Within LDA, a 2D sheet of HfTaS2Se2 (remark: doubtful) is found to have a DOS within ~0.4 eV of EF of 0.373 states/eV per atom.
Within PBE, the (100) facet of Co2NiAl (I4/mmm) (3.5 Å film) is found to have a DOS within ~0.2 eV of EF of 0.847 states/eV per atom, a DOS spin polarization near EF of -49.90 % and a max. atomic spin moment ms of 1.613 μB.
ordered TiSnS2.5Se1.5 (Pm) was studied in rev-vdW-DF2, where its mean atomic volume equals 22.3 Å³/atom.
FeCoPtNi (Pmmm) was studied in PET-OMat-S (machine-learned potential), where its formation enthalpy equals -0.15 eV per atom.
The (11-20) surface of ZrTiVN3 (P3m1) (7.6 Å film) was studied in PBEsol, where its mean nearest-neighbour distance equals 1.995 Å, its slab thickness between the outermost nuclei equals 6.174 Å and its shortest nearest-neighbor distance equals 1.847 Å.
A 2D sheet of β-zirconium nitride chloride (1 layer) was studied in LDA, where its ionisation energy equals 6.92 eV.
Within r2SCAN, a neutral N-site vacancy (V_N) (site 3 of 6) in ordered W0.375Mo0.625N (Cm) (32-atom cell) is found to have an average outward displacement of the defect's nearest neighbors of 0.032 Å and a greatest distance moved by any host atom of 0.181 Å.
Within MACE-MPA-0 (machine-learned potential), the (001) facet of pyrite-type zinc disulfide (6.0 Å film) is found to have an E_surf of 0.18 J m-2.
A 2D sheet of Hf2ZrS4Te2 (C2/m) (1 layer) was studied in PBE+D3(BJ), where its ionisation energy equals 5.47 eV.
Rb on the Sr site (Rb_Sr) in SrAu2O4 (I41/a) (1 in 4) was studied in RPBE, where its total spin magnetic moment of the cell equals 1 μB and its max. atomic spin moment ms equals 0.082 μB.
Within PBE, the (0001) facet of D019 MoCo3 (P63/mmc) (4.1 Å film) is found to have a DOS within ~0.2 eV of EF of 1.303 states/eV per atom, a DOS spin polarization near EF of -48.54 % and a max. atomic spin moment ms of 0.914 μB.
Within PBE, the (11-20) facet of VGe2Sb (R3m) (5.4 Å film) is found to have a DOS within ~0.2 eV of EF of 0.496 states/eV per atom.
Within LDA, a neutral O-site vacancy (V_O) (site 1 of 6) in Pb3ZrTi2O9 (P4mm) (30-atom cell, from the pure elements) (remark: doubtful: it includes the strain energy of another functional's geometry) is found to have a formation energy of 5.62 eV.
NaBaIn3P4 (P-43m) was studied in PBE, where its lattice parameter a equals 6.457 Å, its density ρ equals 3.878 g/cc, its mean nearest-neighbour distance equals 2.695 Å and its average distance d_avg from In to the 4 nearest atoms equals 2.740 Å.
A 2D sheet of ordered In0.5Ga0.5S0.5Se0.5 (R3m) (3 layers) was studied in HSE06@PBE, where its ionisation energy equals 6.04 eV.
The (110) facet of PtNiSi2 (P4mm) (6.9 Å film) was studied in MACE-MPA-0 (machine-learned potential), where its E_surf equals 0.90 J m-2.
Experimentally, SiO2 (amorphous) has a mean surface energy of 0.259 J/m² (296 K, heat of solution). The (110) facet of silica (SiO2) (C2221) (12.9 Å film) was studied in LDA, where its E_surf equals 1.78 J m-2.
A 2D sheet of diindium pentatelluride (In2Te5) (Cmc21) (1 layer) was studied in r²SCAN+D3(BJ), where its theoretical Eg^dir equals 1.579 eV.
Within optB88-vdW, a neutral Ti vacancy in Cu4TiP2As2 (P4/mmm) (36-atom cell) is found to have a DOS within ~0.4 eV of EF of 0.393 states/eV per atom.
CuAg2TaSe4 (P-42m) was studied in PBEsol, where its mean atomic volume equals 26.0 Å³/atom.
Within r2SCAN, a neutral Al vacancy (site 2 of 3) in Ga2Al3Sb5 (Cm) (30-atom cell) (remark: doubtful: the moment doesn't fit the electron count, so bands are partly filled on this k-mesh) is found to have a total spin magnetic moment of the cell of 1.147 μB and a max. atomic spin moment ms of 0.128 μB.
Within HSE06@PBE, a 2D sheet of MgPb3O4 (I4mm) (2 layers) is found to have a theoretical E_gap of 3.51 eV.
Within PBEsol, a neutral Ni-site vacancy (V_Ni) in rutile nickel(II) fluoride (24-atom cell) is found to have an average outward displacement of the defect's nearest neighbors of 0.124 Å and a greatest distance moved by any host atom of 0.150 Å.
CsTlClI (P4mm) was studied in PBE, where its elastic constant C33 equals 13.90 GPa and its elastic constant C44 equals 1.36 GPa.